Calculated properties

In1 Mg1 Ni1 Rh1 (110) (F-43m), film thickness 8.8 Å | vdW-DF3-opt1 | electronic density of states near the Fermi level (within about 0.2 eV): 0.533 states/eV per atom
Cu1 Ge2 Mg3 Y3 (10-10) (P-62m), film thickness 18.6 Å | r²SCAN | electronic density of states near the Fermi level (within about 0.2 eV): 0.370 states/eV per atom